DFT results

LC-ωPBE predicts that Si dangling bond back-bonded to two Si and one O near the HfO2/Si(001) interface (0.4 Å into the Si from interface 1, the upper (001) face of Si against HfO2, total charge 0, reaction: Si• + H2O → Si-OH + H) (remark: one path at one site in one model; the released atom ends up bonded, not free; an end point may not be fully relaxed; not checked against measurements) has an EFS − E(DB⁰) − E(H2O, gas) of -0.27 eV.

HSE06 predicts that a Si dangling bond (backed by two O and one Ge) near the interface of SiO2 on Ge(001) (1.1 Å into the amorphous SiO2 from interface 2, total charge 0, reaction: Si• + H2O → Si-OH + H) (remark: one path at one site in one model; the bonds that change differ from those named; the released atom ends up bonded, not free; an end point may not be fully relaxed; the path dips below its end; not checked against measurements) has an EFS − E(DB⁰) − E(H2O, gas) of -0.54 eV.